formula & space group & system & theory & result \\
\hline
Ir$_{3}$Te$_{4}$ & R-3m, #166 & - & DFT (r2SCAN) & volume 24 Å3/atom \\
VCsN$_{2}$ & Fd-3m, #227 & under uniaxial strain of -1% in the [110] direction & DFT (LDA) & calculated electronic band gap 0.5 eV \\
Mn2AgAl3 & P4/mmm & - & PET-OMat-S (machine-learned potential) & volume 14 Å3/atom \\
ZnMg$_{5}$ & Amm2, #38 & (100)-plane biaxial strain: +1% & DFT-PBEsol & calculated electronic band gap 0.0 eV \\
SnPdGd & P-62m, #189 & - & DFT (r2SCAN) & total magnetic moment per atom 2.4 μB per atom \\
AlAu$_{2}$Mn & Pmmm, #47 & - & DFT (r2SCAN) & formation enthalpy -0.4 eV atom⁻¹ \\
C$_{26}$H$_{18}$N$_{4}$Ni & Cmc2$_{1}$, #36 & under 4.5 GPa & hybrid DFT (HSE06) & conduction-band effective mass 1.52 m₀ \\
anti-Ruddlesden–Popper Bi$_{2}$Ca$_{4}$O & - & under uniaxial strain of +1.5% in the [100] direction & DFT (r2SCAN) & conduction-band effective mass 0.24 m₀ \\